Simulation summary

r2SCAN meta-GGA run on Ru2ZrAl (P4/mmm), Mössbauer signal from 99Ru nuclei finished: isomer shift (IS) at the Ru site relative to Ru metal = -0.28 mm/s, Ru quadrupole coupling constant = -0.19 mm/s, EFG tensor eigenvalue Vzz for Ru = -2.51 ×10²¹ V/m², EFG asymmetry parameter η at the Ru site = 0.00
r2SCAN meta-GGA run on MnFe2Ru (I4/mmm), Mössbauer signal from 99Ru nuclei finished: isomer shift (IS) at the Ru site relative to Ru metal = -0.02 mm/s, Ru quadrupole coupling constant = -0.47 mm/s, EFG tensor eigenvalue Vzz for Ru = -6.07 ×10²¹ V/m², EFG asymmetry parameter η at the Ru site = 0.00
r2SCAN meta-GGA run on LaRuGa2 (Pnma), Mössbauer signal from 99Ru nuclei finished: isomer shift (IS) at the Ru site relative to Ru metal = -0.37 mm/s, Ru quadrupole coupling constant = 0.44 mm/s, EFG tensor eigenvalue Vzz for Ru = 5.69 ×10²¹ V/m², EFG asymmetry parameter η at the Ru site = 0.38
r2SCAN+rVV10 run on La3RuSb (Pnma), Mössbauer signal from 99Ru nuclei finished: isomer shift (IS) at the Ru site relative to Ru metal = 0.31 mm/s, Ru quadrupole coupling constant = 0.80 mm/s, EFG tensor eigenvalue Vzz for Ru = 10.4 ×10²¹ V/m², EFG asymmetry parameter η at the Ru site = 0.87
r2SCAN meta-GGA run on RuPdAs6 (C2/m), Mössbauer signal from 99Ru nuclei finished: isomer shift (IS) at the Ru site relative to Ru metal = -0.33 mm/s, Ru quadrupole coupling constant = -0.10 mm/s, EFG tensor eigenvalue Vzz for Ru = -1.29 ×10²¹ V/m², EFG asymmetry parameter η at the Ru site = 0.92
r2SCAN meta-GGA run on ScRuRhSi (F-43m), Mössbauer signal from 99Ru nuclei finished: isomer shift (IS) at the Ru site relative to Ru metal = -0.54 mm/s, Ru quadrupole coupling constant = 0.00 mm/s
r2SCAN meta-GGA run on RuZn3 (Pm-3m), Mössbauer signal from 99Ru nuclei finished: isomer shift (IS) at the Ru site relative to Ru metal = -0.74 mm/s, Ru quadrupole coupling constant = 0.00 mm/s
r2SCAN meta-GGA run on LiAg3Ru2O6 (C2/m), 99Ru Mössbauer spectrum finished: isomer shift (IS) at the Ru site relative to Ru metal = -0.26 mm/s, Ru quadrupole coupling constant = -1.03 mm/s, EFG tensor eigenvalue Vzz for Ru = -13.3 ×10²¹ V/m², EFG asymmetry parameter η at the Ru site = 0.03
r2SCAN meta-GGA run on PtRuO4 (P2_1/c), Mössbauer signal from 99Ru nuclei finished: isomer shift (IS) at the Ru site relative to Ru metal = -0.24 mm/s, Ru quadrupole coupling constant = 0.96 mm/s, EFG tensor eigenvalue Vzz for Ru = 12.4 ×10²¹ V/m², EFG asymmetry parameter η at the Ru site = 0.58
r2SCAN meta-GGA run on RuPdZnGa (Pmmm), Mössbauer signal from 99Ru nuclei finished: isomer shift (IS) at the Ru site relative to Ru metal = -0.66 mm/s, Ru quadrupole coupling constant = 0.21 mm/s, EFG tensor eigenvalue Vzz for Ru = 2.75 ×10²¹ V/m², EFG asymmetry parameter η at the Ru site = 0.98
r2SCAN meta-GGA run on Ta3VRu2 (P4/mmm), Mössbauer signal from 99Ru nuclei finished: isomer shift (IS) at the Ru site relative to Ru metal = -0.02 mm/s, Ru quadrupole coupling constant = -0.32 mm/s, EFG tensor eigenvalue Vzz for Ru = -4.19 ×10²¹ V/m², EFG asymmetry parameter η at the Ru site = 0.00
r2SCAN meta-GGA run on La4RuZn (C2/c), Mössbauer signal from 99Ru nuclei finished: isomer shift (IS) at the Ru site relative to Ru metal = 0.22 mm/s, Ru quadrupole coupling constant = -1.75 mm/s, EFG tensor eigenvalue Vzz for Ru = -22.5 ×10²¹ V/m², EFG asymmetry parameter η at the Ru site = 0.34
r2SCAN meta-GGA run on Zr3Ru (Cmcm), Mössbauer signal from 99Ru nuclei finished: isomer shift (IS) at the Ru site relative to Ru metal = 0.23 mm/s, Ru quadrupole coupling constant = 0.78 mm/s, EFG tensor eigenvalue Vzz for Ru = 10.1 ×10²¹ V/m², EFG asymmetry parameter η at the Ru site = 0.01
r2SCAN meta-GGA run on VRuP (Pnma), 99Ru Mössbauer spectrum finished: isomer shift (IS) at the Ru site relative to Ru metal = -0.26 mm/s, Ru quadrupole coupling constant = -0.16 mm/s, EFG tensor eigenvalue Vzz for Ru = -2.12 ×10²¹ V/m², EFG asymmetry parameter η at the Ru site = 0.33
r2SCAN meta-GGA run on YRuAsO (P4/nmm), 99Ru Mössbauer spectrum finished: isomer shift (IS) at the Ru site relative to Ru metal = -0.47 mm/s, Ru quadrupole coupling constant = 0.37 mm/s, EFG tensor eigenvalue Vzz for Ru = 4.80 ×10²¹ V/m², EFG asymmetry parameter η at the Ru site = 0.00
r2SCAN meta-GGA run on ScRu2Sn (Fm-3m), Mössbauer signal from 99Ru nuclei finished: isomer shift (IS) at the Ru site relative to Ru metal = -0.58 mm/s, Ru quadrupole coupling constant = 0.00 mm/s
r2SCAN meta-GGA run on CuZnRuO4 (Imma), Mössbauer signal from 99Ru nuclei finished: isomer shift (IS) at the Ru site relative to Ru metal = -0.28 mm/s, Ru quadrupole coupling constant = 0.95 mm/s, EFG tensor eigenvalue Vzz for Ru = 12.3 ×10²¹ V/m², EFG asymmetry parameter η at the Ru site = 0.74
r2SCAN meta-GGA run on Ba3LuRu2O9 (P6_3/mmc), Mössbauer signal from 99Ru nuclei finished: isomer shift (IS) at the Ru site relative to Ru metal = -0.08 mm/s, Ru quadrupole coupling constant = -0.72 mm/s, EFG tensor eigenvalue Vzz for Ru = -9.30 ×10²¹ V/m², EFG asymmetry parameter η at the Ru site = 0.00
r2SCAN meta-GGA run on La6MgRu2 (C2/m), 99Ru Mössbauer spectrum finished: isomer shift (IS) at the Ru site relative to Ru metal = -0.11 mm/s, Ru quadrupole coupling constant = 1.57 mm/s, EFG tensor eigenvalue Vzz for Ru = 20.2 ×10²¹ V/m², EFG asymmetry parameter η at the Ru site = 0.05
r2SCAN meta-GGA run on YRuB4 (Pbam), 99Ru Mössbauer spectrum finished: isomer shift (IS) at the Ru site relative to Ru metal = -0.24 mm/s, Ru quadrupole coupling constant = 0.41 mm/s, EFG tensor eigenvalue Vzz for Ru = 5.27 ×10²¹ V/m², EFG asymmetry parameter η at the Ru site = 0.46
r2SCAN meta-GGA run on CoRuAlSi (Pmmm), 99Ru Mössbauer spectrum finished: isomer shift (IS) at the Ru site relative to Ru metal = -0.36 mm/s, Ru quadrupole coupling constant = 0.12 mm/s, EFG tensor eigenvalue Vzz for Ru = 1.53 ×10²¹ V/m², EFG asymmetry parameter η at the Ru site = 0.00
r2SCAN meta-GGA run on K2RuO4 (Pnma), 99Ru Mössbauer spectrum finished: isomer shift (IS) at the Ru site relative to Ru metal = 0.47 mm/s, Ru quadrupole coupling constant = 0.04 mm/s, EFG tensor eigenvalue Vzz for Ru = 0.53 ×10²¹ V/m², EFG asymmetry parameter η at the Ru site = 0.48
r2SCAN meta-GGA run on Ti2V3Ru (R-3m), 99Ru Mössbauer spectrum finished: isomer shift (IS) at the Ru site relative to Ru metal = 0.42 mm/s, Ru quadrupole coupling constant = 0.69 mm/s, EFG tensor eigenvalue Vzz for Ru = 8.90 ×10²¹ V/m², EFG asymmetry parameter η at the Ru site = 0.00
r2SCAN meta-GGA run on Na2RuNbO6 (P21/c), 99Ru Mössbauer spectrum finished: isomer shift (IS) at the Ru site relative to Ru metal = 0.08 mm/s, Ru quadrupole coupling constant = 0.03 mm/s, EFG tensor eigenvalue Vzz for Ru = 0.39 ×10²¹ V/m², EFG asymmetry parameter η at the Ru site = 0.64